TiW₂Pt₂Al₃ (P4mm, #99) / DFT (PBEsol) / lowest optical phonon at the zone centre (negative if imaginary) 54.94 cm⁻¹
BaCdGa2Al (I-4m2) / DFT (PBEsol) / density of states within about 0.2 eV of the Fermi level 0.301 states/eV per atom / shear modulus (Hill average) 37.64 GPa / Young's modulus (Hill average) 91.90 GPa / elastic constant C11 95.57 GPa / elastic constant C12 25.54 GPa / elastic constant C13 40.14 GPa
BaSrGaGe (Amm2) / HSE12s / computed band gap 0.00 eV
CuAgN₂C₂O₂ (C2/m, #12) / HSE06+D3 / highest zone-centre vibration of the computed cell 2300 cm⁻¹
MgHgS2 (C2/m) / PET-MAD-S 1.6 (machine-learned potential) / formation energy -0.93 eV/atom
Zr8AgAuIn2 (C2/m), +3% biaxial strain in the (001) plane, other dimensions held / DFT (PBEsol) / lowest optical phonon at the zone centre (negative if imaginary) 56.80 cm⁻¹
Y₂Ge₂O₇ (C2/m, #12), (001) biaxial strain, ε = +2% / GLLB-SC / computed band gap 7.20 eV
AgAlS₂ (P3m1, #156), +1% (10-10) biaxial strain, out-of-plane dimension fixed / SCAN+rVV10 / energy relative to the unstrained cell 2.320 meV/atom / mean in-plane stress, positive in tension 2.137 GPa